{"formula": "Pt3Bi2Se2 (platinum bismuth selenide)", "sg": "I213", "xc": "PBEsol", "calculated bandgap energy [eV]": 0.00}
{"formula": "KBaBAs2O8", "sg": "Cc", "xc": "r2SCAN", "calculated bandgap energy [eV]": 4.94}